DFT (r2SCAN) predicts that rorisite (CaFCl) (P4/nmm) has a B0 of 56 GPa. DFT (PBE) gives NaCl(110) surface (thickness t = 4.0 Å) a calculated lowest direct band-gap energy E_dir of 4.505 eV. When bulk NaCl (NaCl structure, Fm-3m) is measured, the band gap is 8.61 eV. DFT (PBEsol) predicts that Al3PSb2 (Imm2, orthorhombic) has a calculated width of the largest electronic gap close to EF of 0.760 eV and a calculated energy separation between the highest filled and lowest empty states of 0.760 eV. PET-MAD-S 1.6 (machine-learned potential) gives ordered AlP0.5As0.5(11-20) surface (P3m1, trigonal) (thickness t = 9.8 Å) a γ_surf of 0.82 J/m². DFT (r2SCAN) gives Ru6NbTi5 (I4/mmm, tetragonal) a unit-cell parameter a of 4.364 Å and a c-axis length of 18.51 Å. DFT (PBE) predicts that monoclinic ZrO2(001) surface (P21/c, monoclinic) (thickness t = 8.0 Å) has an average nearest-neighbor distance ⟨dNN⟩ of 2.007 Å, a slab thickness d between the centres of the outermost atoms of 7.312 Å and a shortest interatomic distance d_min of 1.979 Å. PBE+D3(BJ) predicts that a 2D sheet of MoSSe (P-3m1, trigonal) (layer number N = 1) (remark: doubtful) has an IP of 5.97 eV. DFT (PBE) predicts that GaLi2PTe(110) surface (P4/mmm, tetragonal) (thickness t = 7.7 Å) has a γ_surf of 0.33 J/m². r²SCAN+rVV10 gives a 2D sheet of GeBi2Se4 (R3m, rhombohedral) (layer number N = 1) an average nearest-neighbor distance ⟨dNN⟩ of 2.814 Å, a height difference Δz between the highest and lowest atoms of 10.66 Å and a unit-cell parameter a of 4.048 Å. DFT (PBE) predicts that NbTi3N4(110) surface (P4/mmm, tetragonal) (thickness t = 10.8 Å) has a density of electronic states g(E) within roughly 0.2 eV on either side of the Fermi level of 0.431 states/eV per atom. DFT (r2SCAN) gives the (11-20) surface of Si4C (R3m) (5.2 Å film) a work function Φ of 4.92 eV. rev-vdW-DF2 predicts that a 2D sheet of MoSeTe (P-3m1, trigonal) (layer count 2) has an electron affinity (EA) of 4.59 eV. DFT (PBEsol) gives Hf2Al4C5 (R-3m, rhombohedral) a volume of 11.7 Å3/atom. PBE0@PBE gives AlGa2NP2(100) surface (Imm2, orthorhombic) (thickness t = 3.6 Å) a calculated band gap of 2.68 eV. DFT (PBE) gives TaNbSe8 (P422) a density of electronic states g(E) within roughly 0.2 eV on either side of the Fermi level of 0.241 states/eV per atom. DFT-LDA predicts that the (11-20) surface of CoCu (P-6m2) (7.4 Å film) has a γ_surf of 2.90 J/m². DFT (PBE) predicts that Ag3Ca2Li (P-3m1, trigonal) has a ρ_calc of 4.836 g/cm3, an average nearest-neighbor distance ⟨dNN⟩ of 3.071 Å, a unit-cell parameter a of 5.106 Å, a c-axis length of 6.244 Å, an average distance from Li to its 8 nearest neighbors of 3.138 Å and an average distance from Ca to its 8 nearest neighbors of 3.122 Å. HSE03 gives a (001) film of ScN (about 14 Å thick) an electron affinity (EA) of 3.18 eV. SevenNet-l3i5 (machine-learned potential) predicts that MoTaZr (Cmmm, orthorhombic) has a ΔHf of 0.11 eV/atom. DFT (PBE) predicts that C40 VSi2(0001) surface (thickness t = 8.5 Å) has a density of electronic states g(E) within roughly 0.2 eV on either side of the Fermi level of 0.607 states/eV per atom, a DOS spin polarization near EF of -8.55 % and a largest on-site spin moment of 1.025 Bohr magnetons. DFT (PBEsol) predicts that Zr2TiHfSr4O12 (P4/m, tetragonal) has a ρ_calc of 5.992 g/cm3, an average nearest-neighbor distance ⟨dNN⟩ of 2.131 Å, a unit-cell parameter a of 5.670 Å, a c-axis length of 8.200 Å, an average distance from Hf to its 6 nearest neighbors of 2.070 Å and an average distance from Ti to its 6 nearest neighbors of 1.978 Å. HSE06@PBE gives Al3As2Sb (P3m1, trigonal) a calculated lowest direct band-gap energy E_dir of 1.257 eV. HSE06@PBE predicts that a sheet of Ga4Te2SeS (Pm) (1 layer) has a calculated band gap of 2.11 eV. vdW-DF-C09 gives Rb3BrI2(110) surface (P4/mmm, tetragonal) (thickness t = 12.1 Å) an electron affinity (EA) of 1.21 eV.